Calculated properties

NbSSe (P63mc, hexagonal), atomically thin sheet, 2L
functional: GGA-PBE
remark: doubtful
work function: 5.6 eV

HfMn3Fe3Si5Ge (P1)
functional: GGA-PBEsol
remark: not the ground state
density of states within about 0.4 eV of the Fermi level: 0.694 states/eV per atom
spin polarisation near the Fermi level: -18.81 %
largest spin moment on one atom: 1.517 μB
energy of mixing from HfMn3Fe3Ge6 and HfMn3Fe3Si6 in the P2 structure: 5.811 meV/atom